ZnNb2Ti3 in Cmmm, using the Ti3Mo2Zn cell parameters
functional: PBEsol
density of states within about 0.2 eV of the Fermi energy: 1.217 states/eV per atom
Drude ħω_p (rms average over x, y and z): 4.851 eV
directionally averaged resistivity–mean free path product: 7.581 10⁻¹⁶ Ω m²

InAl4NPAs3 in Cm, using the Al4GaNPAs3 cell parameters
functional: PBEsol
lowest optical phonon frequency at Γ (imaginary shown as negative): 67.94 cm⁻¹

BeCd2S2Se in Imm2
functional: PBEsol
electron effective mass: 0.16 m0

In3AlN2PAs in Pm
functional: TASK
density of states within about 0.4 eV of the Fermi energy: 0.068 states/eV per atom